First-principles data

Task: estimate the rev-vdW-DF2 result for Al(CH<sub>3</sub>)<sub>2</sub> on Al/Sc-terminated Al<sub>3</sub>Sc(111) at an initial Al adatom coverage of 16.4 × 10¹⁴ cm⁻² (in-plane cell area 1.16 nm²) (remark: the surface itself rearranges; the layer rearranges into a lower form than its reference; an adsorbed state may be short-lived).
Answer: shortest bond from adsorbate Al to surface Al 2.66 Å, Al-C bond length within the adsorbate 1.98 Å and C-H bond length within the adsorbate 1.10 Å